Calculated properties

Calculations on orthorhombic CoMoPbRh5 (Pmmm) with PET-OMat-S (machine-learned potential) yield an energy of formation of -0.1 eV/atom.

With r²SCAN, we obtain for orthorhombic CGe3Sn2V2 (Pmm2) (remark: doubtful: it relaxed to a cell whose proportions differ from the given one's by over 8%) an energy of formation of 0.5 eV/atom.

With r²SCAN+SOC, we obtain for tetragonal MoPdTa4 (P4/mmm) (remark: doubtful: it includes the strain energy of another functional's geometry) an energy of formation of -0.1 eV/atom.

With optPBE-vdW, we obtain for triclinic Ag2GaInSSe3 (P1) an energy of formation of -0.5 eV/atom.

Calculations on tetragonal Hf2W (I4/mmm) with HSE yield an energy of formation of 0.2 eV/atom.

With DFT-LDA, we obtain for Sn7Ge3Si2 (P3m1) an energy of formation of 0.1 eV/atom.

Calculations on trigonal AgAu2Ga2 (P-3m1) with PET-OMat-S (machine-learned potential) yield an energy of formation of -0.2 eV/atom.

With SG4, we obtain for In2Ga3AlAs6 (P-4m2) an energy of formation of -0.2 eV/atom.